DFT results

Within r2SCAN, Fe replacing Ni (Fe_Ni) in ZrNi4Cu (F-43m) (site fraction 1/16) is found to have a density of states within about 0.4 eV of the Fermi level of 0.601 states/eV per atom, a spin polarisation near the Fermi level of -17.41 %, a net spin moment of the cell of 4.987 μB and a largest spin moment on one atom of 2.874 μB.
The neutral Ag vacancy (V_Ag) (13-fold site) in Ca2ScAg3 (P4/mmm) (24 atoms per supercell) was studied in HISS, where its density of states within about 0.4 eV of the Fermi level equals 0.605 states/eV per atom.
Within r²SCAN+rVV10, Hf4NiSi (P4/mcc) is found to have a density of states within about 0.4 eV of the Fermi level of 0.890 states/eV per atom.
As replacing S (As_S) (site 1 of 7) in TaMo3S7Te (P3m1) (site fraction 1/28) was studied in r²SCAN+D3(BJ), where its density of states within about 0.4 eV of the Fermi level equals 0.222 states/eV per atom.
Within AM05, Sn replacing As (Sn_As) (8-fold site) in YbCuAs2 (P4/nmm) (site fraction 1/16) is found to have a density of states within about 0.4 eV of the Fermi level of 0.251 states/eV per atom.
Hf4NiAl (I422) was studied in LAK, where its density of states within about 0.4 eV of the Fermi level equals 1.006 states/eV per atom.
ordered TaMoSe2.5Te1.5 (P1) was studied in LDA, where its density of states within about 0.4 eV of the Fermi level equals 0.411 states/eV per atom.
Within HSE03, Au3Sb (Pmmn) is found to have a density of states within about 0.4 eV of the Fermi level of 0.291 states/eV per atom.
The neutral Si vacancy (V_Si) (site 2 of 4) in ordered Sn0.0625Ge0.6875Si0.25 (P1) (32 atoms per supercell) was studied in HSE06, where its density of states within about 0.4 eV of the Fermi level equals 0.145 states/eV per atom.
Co3Ni4Cu (P2/m) was studied in r2SCAN, where its density of states within about 0.4 eV of the Fermi level equals 0.970 states/eV per atom, its spin polarisation near the Fermi level equals -74.72 % and its largest spin moment on one atom equals 1.977 μB.
Within PBEsol, Ni3AgAl4 (Im-3m) is found to have a density of states within about 0.4 eV of the Fermi level of 0.373 states/eV per atom and an energy of mixing from NiAl and AgAl in the Pm-3m structure of 56.50 meV/atom.
The neutral Co vacancy (V_Co) (site 2 of 8) in ordered Ta0.5Nb0.5WCo6 (Pmm2) (32 atoms per supercell) was studied in r2SCAN, where its density of states within about 0.4 eV of the Fermi level equals 0.627 states/eV per atom, its spin polarisation near the Fermi level equals -19.35 %, its net spin moment of the cell equals 10.68 μB and its largest spin moment on one atom equals 1.088 μB.
I replacing Se (I_Se) in Sb3Se2 (R-3m) (site fraction 1/14) was studied in rVV10, where its density of states within about 0.4 eV of the Fermi level equals 0.524 states/eV per atom.
Within HSE06, a neutral Si vacancy (site 2 of 11) in Ge4Si11C (Cm) (32-atom cell) is found to have a density of states within about 0.4 eV of the Fermi level of 0.112 states/eV per atom.
Within r²SCAN+rVV10, TiPdGe (P-62m) is found to have a density of states within about 0.4 eV of the Fermi level of 0.577 states/eV per atom.
Within r²SCAN-L, Rh substituting for Ti in ZrTiSe4 (P2/m) (25% Rh) is found to have a density of states within about 0.4 eV of the Fermi level of 0.275 states/eV per atom.
CoPtNi3Al3 (P4mm) was studied in BEEF-vdW, where its density of states within about 0.4 eV of the Fermi level equals 0.682 states/eV per atom.
Within HSE06, Sc8As3PSe4 (R-3m) is found to have a density of states within about 0.4 eV of the Fermi level of 0.330 states/eV per atom.
Within r2SCAN, Rh replacing Al (Rh_Al) in Ti2AlN MAX phase (doped with 12.5% rhodium) is found to have a density of states within about 0.4 eV of the Fermi level of 0.432 states/eV per atom.
Within r2SCAN, Nb replacing vanadium (Nb_V) (site 1 of 2) in V5RuGa2 (P-4m2) (site fraction 1/20) is found to have a density of states within about 0.4 eV of the Fermi level of 0.959 states/eV per atom.
Within HSE06, a neutral Cu-on-Ga antisite (Cu_Ga) (5-fold site) in Y2Pd4CuGa3 (P-4m2) (40 atoms per supercell) is found to have a density of states within about 0.4 eV of the Fermi level of 0.401 states/eV per atom.
The neutral Nb vacancy (V_Nb) in NbPd6Cu (P4/mmm) (32 atoms per supercell) was studied in r2SCAN, where its density of states within about 0.4 eV of the Fermi level equals 0.888 states/eV per atom.
ordered SrMg2Sn0.5Ge1.5 (C222) was studied in PBEsol (remark: doubtful), where its density of states within about 0.4 eV of the Fermi level equals 0.187 states/eV per atom.
Sb replacing Mo (Sb_Mo) (site 1 of 3) in Mo3SnS7Te (P3m1) (doped with 8.33% antimony) was studied in r²SCAN+rVV10, where its density of states within about 0.4 eV of the Fermi level equals 0.129 states/eV per atom.